optB88-vdW run on Mn₅Fe₂Ni₃ [No. 123] finished: electronic DOS in a window of about ±0.2 eV centered on the Fermi energy = 1.006 states/eV per atom, spin polarisation of the electronic states near the Fermi level = 12.99 %, largest single-site spin moment (m_max) = 3.367 μB
r2SCAN run on BaNiCu₂ [No. 160] finished: formation energy from the elements = -0.02 eV/atom
r²SCAN+D3(BJ)-ATM run on C₆H₁₄N₂ [No. 14], +1.5% isotropic strain within the (001) plane finished: hole conductivity effective mass (directional harmonic mean) = 2.317 m_e
PBEsol run on Y4Rh3Pt [P4/mmm], +1% biaxial strain in the (110) plane finished: cell volume per atom = 19.8 Å^3/atom
PBEsol run on AgCo4 [I4/m], -1.5% biaxial strain in the (001) plane finished: cell volume per atom = 11.5 Å^3/atom
PET-MAD-S 1.6 (machine-learned potential) run on Nb₄ZrC₄ [No. 87] finished: second-order elastic constant C44 = 110.5 GPa, Poisson's ratio ν_H in the Hill approximation = 0.239, polycrystalline longitudinal elastic wave velocity v_l = 7.251 km s⁻¹, transverse acoustic velocity v_T in polycrystalline form = 4.244 km s⁻¹, Debye temperature Θ_D from the average sound velocity = 599.3 K
HSE06 run on ScRhGa [No. 62] finished: electronic DOS in a window of about ±0.4 eV centered on the Fermi energy = 0.474 states/eV per atom
HSE06+D3(BJ) run on Sn₃PtS₈ [No. 164] finished: calculated band-gap energy = 1.62 eV
PBEsol run on Au₂B₂S₂TeSe [No. 5] finished: softest optical mode frequency at q = 0 (negative if unstable) = 41.59 cm^-1
r2SCAN run on LaNiRhSn2 [P4/nmm], -1.5% biaxial strain in the (001) plane finished: strain along the (001) plane normal = 1.638 %
HSE06+BSE run on gamma-trisilicon tetranitride [No. 227], +3% isotropic strain within the (111) plane finished: spectral reflectance at 589 nm = 15.99 %, index of refraction n for 589 nm light = 2.332; vs observed: unstrained Si3N4 (amorphous): refractive index 2.05
LDA+U run on FeWO4Cl [Pmmn], spins up-up-down-down finished: net magnetic moment μ = 0.00 Bohr magnetons per atom
r²SCAN+SOC run on HfSi₂ (hafnium disilicide) [No. 180] finished: calculated band-gap energy = 0.00 eV; vs observed: HfSi2 (Cmcm): band gap 0 eV (metallic, no gap)
LDA run on CuH [P63mc] finished: CBM effective mass = 0.44 m_e
HSE06 run on KVN2 [Fd-3m] finished: bulk modulus B_0 = 119 GPa
PBEsol run on ZrTiPd₂Si₂ [No. 115] (remark: doubtful) finished: mean electronic dielectric constant ε_∞ = 19.91, static refractive index n(0) averaged over directions = 4.463
DD-PBE0 run on SrCaPd₂O₆ [No. 38] finished: calculated min. direct gap = 1.596 eV
r2SCAN run on In₄SnSe₈ [No. 160], under uniaxial strain of +3% in the [11̄00] direction, other dimensions fixed finished: electronic DOS in a window of about ±0.4 eV centered on the Fermi energy = 0.369 states/eV per atom, ΔE vs. the undeformed cell = 5.172 meV atom⁻¹, uniaxial normal stress (compression negative) = 2.009 GPa
HSE06 run on ScIn₃S₆ [No. 148], -1% isotropic strain within the (101̄0) plane finished: calculated min. direct gap = 2.301 eV
HSE06+D3 run on V₂O₅ (vanadia) [No. 2] finished: calculated band-gap energy = 3.72 eV; vs observed: V2O5 (Pmmn): band gap 2.2 eV
MS0 run on AgPtAu₆ [No. 139], in the MgPtAu₆ lattice finished: electronic DOS in a window of about ±0.2 eV centered on the Fermi energy = 0.332 states/eV per atom
r2SCAN run on BaMnOsO6 [P-31c] (remark: doubtful) finished: energy relative to the ordered P312 structure = -0.627 meV atom⁻¹
HISS run on Pd₄Ag₃Sn₂ [No. 12], in the Pd₄Cu₃Sn₂ lattice finished: calculated band-gap energy = 0.00 eV
r2SCAN run on Cd₂BiSbO₆ [No. 148] finished: formation energy from the elements = -1.42 eV/atom